DFT results

Q: What does DFT (r2SCAN) give for tetragonal Sr$_2$Pb$_2$CoO$_7$ (space group P$\bar{4}$2$_1$m, no. 113)?
A: The net magnetization is 0.00 Bohr magnetons per atom.